Simulation summary

| Compound | Symmetry | System | Theory | Remark | Result |
|---|---|---|---|---|---|
| SiI4* dissociation to SiI3* + I* on Si-terminated IrSi(011) (cell axes ordered b < a < c) | - | - | r2SCAN+rVV10//rev-vdW-DF2 | the same calculation in rev-vdW-DF2 missed its lab check; it probably has a faster way to split; an earlier saddle may be higher; a reactant or product has no intact minimum | transition-state energy relative to the gas-phase reactant -1.33 eV |
| Br adatom layer on TiN(100) terminated by both N and Ti atoms | - | slab cell with a surface area of 1.07 nm² | RPBE//rev-vdW-DF2 | not checked against measurements | integral formation energy per adsorbate at 0.9 nm⁻², referred to gaseous Br2 -1.99 eV; integral formation energy per adsorbate at 1.9 nm⁻², referred to gaseous Br2 -1.87 eV; integral formation energy per adsorbate at 2.8 nm⁻², referred to gaseous Br2 -1.79 eV; integral formation energy per adsorbate at 3.7 nm⁻², referred to gaseous Br2 -1.70 eV; integral formation energy per adsorbate at 5.6 nm⁻², referred to gaseous Br2 -1.53 eV; integral formation energy per adsorbate at 6.5 nm⁻², referred to gaseous Br2 -1.40 eV |
| C2/m β-Ga2O3 as a free-standing (010) film of 10 cation layers | - | indexed with a = 12.2 Å, b = 3.0 Å, c = 5.8 Å, clean slab biaxially strained by -2% | LDA on r2SCAN+rVV10 geometries | not checked against measurements | surface energy σ (mean of both faces, relative to the equally strained crystal) 1.85 J m-2; energy relative to the bulk β (C2/m) phase without strain 387.0 meV per cation; energy of the equally strained crystal that it was cut from relative to the bulk β (C2/m) phase without strain 3.5 meV per cation; abs(E_vac(top face) − E_vac(bottom face)) 0.00 eV |
| gas-phase reaction CH2CHCHCCCH2 → CH2CCCHCCH + H2 | - | - | optB88-vdW//PBE0-D3(BJ) | not checked against measurements | enthalpy of reaction at 298 K 179.6 kJ/mol |
| amorphous InGaZnO4 | - | O atom (of a hydroxyl; neighbours Ga at 1.90 Å (which has 4 O), In at 2.29 Å (5 O); H at 0.985 Å; 0.98 Å from the defect) at interstitial H (charge +1; as a hydroxyl; nearest metals Ga at 2.4 Å, Zn at 2.5 Å, In at 2.7 Å, Ga at 2.8 Å and In at 3.1 Å), 1 eV broadening, energies calibrated against the measured ZnO peak | LAK with a full core hole on r2SCAN geometries | such values missed their lab check; a learned potential made the glass | oxygen K-edge XAS onset (0.25 Mb cross-section threshold) 533.38 eV; center of gravity of the O K-edge absorption from 528 to 548 eV 539.32 eV; energy of the 1st of 2 peaks in the oxygen K-edge X-ray absorption spectrum 534.8 eV; energy position of oxygen K-edge XANES peak 2 of 2 538.5 eV |
| gas-phase dissociative ionization e⁻ + Ta(NEtMe) → Ta⁺ + NEtMe + 2 e⁻ | - | - | r2SCAN-D4//ωB97X-D3(BJ) | not checked against measurements; an atom's spin-orbit lowering may be too small | thermochemical threshold at 0 K 10.92 eV |
| interstitially incorporated C close to where the SiO2 film meets the 4H-SiC(1-100) substrate | - | 0.9 Å into the 4H-SiC from interface 1, bonded to 3 C at charge +2, bonded to 3 C + 1 Si at charge -4 | r²SCAN | one site in one model; includes a wider rearrangement of the stack; the defect moves or rebonds away from this site; the same calculation in HSE06 missed its lab check | +2/+1 CTL referenced to the 4H-SiC VBM 0.04 eV; +1/0 CTL referenced to the 4H-SiC VBM 1.23 eV |
| Rh | Fm-3m | in biaxial tension in (111), equal strains in the plane, free along its normal | RPBE | not checked against measurements; in r2SCAN an instability sets in before the peak | ideal biaxial tensile strength σ_id (first peak in true stress) 29.1 GPa; biaxial ε_eng at σ_peak 14 % |
| GaN(0001), with H on three in four of the top Ga atoms | - | surface Ga atom (bonded to 3 N; 0.5 Å below the surface's top heavy atom; one of 3 alike) | r2SCAN+rVV10 | the slab has an unscreened polarization field | Ga-N bond distance 1.88 angstrom |
| Si(100)-p(2×2) (clean, buckled dimers) | - | intact adsorbed SOCl2, areal coverage of 0.85 per square nanometer | r2SCAN on r2SCAN+rVV10 geometries | at best metastable, as a reacted form is lower; a bond of the surface opens | E_vac(with adsorbate) − E_vac(without adsorbate) -0.09 eV |
| exchange reaction AlCl3(g) + SiH2I2(g) → AlCl2I(g) + SiH2ClI(g) | - | - | CCSD(T)//ωB97X-D3(BJ) | not checked against measurements; its basis overbinds saddles with such heavy atoms, so the barrier is probably too low | enthalpy barrier at 298 K with respect to the free reactants on the singlet potential energy surface 40.3 kJ/mol |
| RuCl3 adsorbed on Ru(0001) | - | - | rev-vdW-DF2 | this method missed its lab check; some starts fell apart, so it may be short-lived | energy of adsorption (negative = exothermic) -5.29 eV; formation energy E_f with respect to solid ruthenium and gaseous HCl and H2 -2.56 eV |
| amorphous Si3N4 with surface densities of 4.3 NH2 and 4.3 NH per nm² | - | reaction Ru(tmm)(CO)3 → Ru(tmm)(CO)2* + CO (Ru(tmm)(CO)3 = tricarbonyl(trimethylenemethane)ruthenium) at a full inhibitor layer of methanesulfonic acid (bound by MeSO3H + NH2* → CH3SO3* + NH3; 3.4 per nm²), less one molecule per cell,, surface cell area 1.16 nm², p = 10 Pa | transition-state theory on ωB97M-V//r2SCAN+rVV10 | not checked against measurements; an unconfirmed saddle; its edge-sharing tetrahedra may be unusually reactive; one patch of a glass that a learned potential made; the slab has a lower form; with estimated vibrations | log10 of the first-order rate constant for reaction of the adsorbed species, in s⁻¹, at 250 °C -3.3 |
| slab of GaP(001)-2×2 with an adlayer of H atoms | - | reaction P2(g) → P2* (adsorption of a growth species), one H on each dimer, 1.18 nm² cell | HSE06-D3(BJ)//r2SCAN+rVV10 | its k-points omit Γ, so the gap may be too wide | theoretical gap of the thin slab with its surface states (before adsorption) 2.46 eV; highest occupied level of the slab (before adsorption, relative to vacuum) -5.35 eV; lowest unoccupied level of the slab (before adsorption, relative to vacuum) -2.90 eV; theoretical gap of the thin slab with its surface states (with the molecule adsorbed) 1.77 eV; highest occupied level of the slab (with the molecule adsorbed, relative to vacuum) -5.39 eV; lowest unoccupied level of the slab (with the molecule adsorbed, relative to vacuum) -3.63 eV |
| amorphous SiO2 film surface with an areal OH density of 4.1/nm² | - | reaction O-H* + Ru(acac)2(CO)2 → O-Ru(acac)(CO)2* + Hacac (Ru(acac)2(CO)2 = bis(acetylacetonato)dicarbonylruthenium) at a full inhibitor layer of bis(dimethylamino)dimethylsilane (bound by SiMe2(NMe2)2 + H* → SiC4H12N* + C2H7N; 2.1 per nm²), in-plane cell area 1.45 nm² | r2SCAN+rVV10 | a structure isn't fully relaxed; one patch of a glass that a learned potential made; the slab has a lower form | atoms-in-molecules (AIM) charge of the reacting H atom at the transition state 0.66 e; atoms-in-molecules (AIM) charge of the reacting Ru atom at the transition state 1.42 e |
| zinc-blende GaAs | F-43m | aluminum replacing gallium (Al(Ga)), electrically neutral, 1x10^20 defects/cc | HSE06 (partly with r2SCAN force constants) + T-matrix and Boltzmann transport | the same calculation in r2SCAN missed its lab check | lattice thermal conductivity suppression (1 − κ_L/κ_L,0) at 300 K 14 %; excess thermal resistivity at 300 K 3.4 m K/kW |
| gaseous HfCl2(Me-amd) | - | name: dichloro(N,N'-dimethylacetamidinato)hafnium | ωB97M-V//ωB97X-D3(BJ) | not checked against measurements | adiabatic IE 5.41 eV |
| amorphous Si2N2O with one added Co atom | - | charge state +2, E_F at midgap, averaged over the lowest-energy site of each cell | DD-PBE0 on r2SCAN geometries | not checked against measurements; a learned potential made the glass; the guest binds to a flaw of the glass in some cells; the glass settled further in some cells | solution energy with a gas-phase Co atom as reference -1.07 eV |
| single Cl atom inserted into amorphous Ru50Ta50 | - | mean of per-cell values, equilibrium occupation probability of 0.5 for the minimum-energy site, ideal gaseous Cl2 | RPBE on rescaled r2SCAN geometries | not checked against measurements; a site's energy may be too low, if the glass itself settled; a learned potential made the glass | lg(p_gas/bar) at 25 °C 49.7; lg(p_gas/bar) at 100 °C 41.6; lg(p_gas/bar) at 400 °C 27.1 |
| gaseous MoO2(acac) | - | name: (acetylacetonato)dioxomolybdenum | PBE0-D3(BJ)//ωB97X-D3(BJ) | not checked against measurements; a ground state's spin is unsure | electron affinity (adiabatic) 1.45 eV; negative-ion vertical detachment energy 1.73 eV |
| hexagonal La2O3 | P-3m1 | tin replacing lanthanum (Sn(La)), charge +1, on the O site with 4 La at 2.37 to 2.45 Å, atom: O with 1 Sn at 2.19 Å and 4 La at 2.61 to 2.86 Å, 2.2 Å from the defect | HSE06 ΔSCF on r2SCAN geometries | such values missed their lab check | O 1s XPS chemical shift vs. the equivalent site in the defect-free crystal 0.54 eV; O 1s core-level binding energy shift relative to the average over O sites in the perfect crystal 0.28 eV |
| freestanding HfO2 membrane with (111) faces and 5 cation layers, derived from the polar oIII polymorph (Pca2_1) | - | bulk P ∥ c, 1×2 cell, 1 × [OH⁻(ads) on the +P face, H⁺(ads) on the −P face] per 90 Å² cell | LDA on r2SCAN+rVV10 geometries | not checked against measurements; sensitive to the arrangement of H | vacuum level on the side the polarization points toward minus that on the opposite side -0.83 eV |
| the gas-phase ligand exchange TiCl4 + Al(C2H5)3 → Ti(C2H5)Cl3 + Al(C2H5)2Cl | - | - | r2SCAN-D4//ωB97X-D3(BJ) | not checked against measurements | relative enthalpy ΔH of the singlet TS in step 2 of 2 at 298 K (separated reactants as zero) -19.8 kJ/mol |
| SiH3Br(ads) → SiH3(ads) + Br(ads) on TiSi2(111) (C54 phase, Si termination, Si precoverage 17.6 nm⁻²) | - | slab cell with a surface area of 1.36 nm² | harmonic transition-state theory on r2SCAN+rVV10//rev-vdW-DF2 | the same calculation in rev-vdW-DF2 missed its lab check on clean surfaces' barriers; the surface itself rearranges; the layer rearranges into a lower form than its reference; the layer has a lower arrangement that the search missed; counts from the reactant's rearranged layer; the search may have missed a lower arrangement of the layer | log10(k_1/s⁻¹), forward step, T = 200 °C 8.7; log10(k_1/s⁻¹), forward step, T = 300 °C 9.2; log10(k_1/s⁻¹), forward step, T = 400 °C 9.6; lg(k_rev/s⁻¹) at 300 °C, site-normalised, unit coverages -4.7 |
| aqueous-phase [RuO(H2O)5]2+ | - | octahedral triplet, two unpaired electrons | ωB97M-V/SMD//B3LYP-D4 with 12 explicit outer waters | - | ⟨Σq_IAO⟩ of the outer waters 0.77 e |
| atomic N adsorbed on fluorinated wurtzite ZnO(10-10), with 11.9 F per nm² | - | surface concentration 0.75E14 cm-2 | ωB97M-V//r2SCAN+rVV10 | not checked against measurements; the surface is metastable, as it has a lower form; a bond of the surface opens | adsorption energy, defined as E(adsorbate/surface) − E(surface) − E(free adsorbate) -1.54 eV; ΔE_ads relative to ½ N2(g) 3.47 eV |
| bare Mo(110) slab | - | trimethylindium adsorbed, in-plane cell area 1.12 nm² | RPBE//r2SCAN+rVV10 | not checked against measurements | molecular ΔE_ads (negative for binding) 0.38 eV |
| adlayer of acac on Sc/Si-terminated ScSi(010) (axes c < a < b) | - | 1.16 nm² cell, acac: acetylacetonate | rev-vdW-DF2 | not checked against measurements; lies above a mixture of thinner and denser layers in rev-vdW-DF2 | average formation energy per adsorbate at a coverage of 1.7 nm⁻², relative to gas-phase CH4, H2O and H2 2.15 eV |
| interstitial H in amorphous In-Ga oxide (In:Ga = 3:1) | - | mean over O sites bonded to 1 In + 2 Ga | r²SCAN | a learned potential made the glass; not checked against measurements | energy relative to the average O site, charge +1 -0.04 eV |
| the gas-phase reaction IrCp(CO)(PEt3) → IrCp(CO) + PEt3 | - | - | a collision-limit estimate on CCSD(T)//PBE0-D3(BJ) | not checked against measurements; a ground state's spin is unsure | log10 of an upper bound on the high-pressure rate constant in s⁻¹ at 200 °C -15.1; log10 of an upper bound on the high-pressure rate constant in s⁻¹ at 300 °C -8.8; log10 of an upper bound on the high-pressure rate constant in s⁻¹ at 400 °C -4.5 |
| solid Ir(cod)(C5H5) | - | hypothetical P21/c molecular crystal with 4 formula units in the primitive cell, packing taken from the Co analog | r2SCAN-D4//rev-vdW-DF2 | the same calculation in rev-vdW-DF2 missed its lab check on differences between like compounds | static sublimation energy without vibrational contributions 98.1 kJ/mol; enthalpy of sublimation at 298 K, estimated as the static sublimation energy minus 2RT 93.1 kJ/mol; D4 dispersion correction to the static sublimation energy 64.0 kJ/mol |
| bare NiSi(010), in the setting Pnma, whose b is the shortest axis | - | Si atom (bonded to 4 Cl, and to Si of the surface) of intact adsorbed SiCl4, coverage 0.89 per nm² | RPBE ΔSCF on r2SCAN+rVV10 geometries | not checked against measurements; the thin slab distorts; the surface is metastable, as it has a lower form; at best metastable, as a reacted form is lower | Si 2p3/2 chemical shift from silicon bonded to 4 Cl in the free SiCl4 molecule, vacuum-referenced by adding the adsorbate-free surface's work function -3.54 eV |